DFT results

* clean monoclinic ZrO$_2$($\bar{1}$11) slab, surface O atom (bonded to 2 Zr, and to W of the adsorbate; 0.1 Å above the adsorbate-free surface's top heavy atom) beside reacted WF6 (split into F5W (on O and Zr) and F (on Zr)), surface concentration Γ = 0.75 nm⁻²: r2SCAN+rVV10 (remark: other products may be lower) shortest bond length O-Zr 2.13 Å, longest bond length O-Zr 2.37 Å, bond length O-W (to the adsorbate) 1.88 Å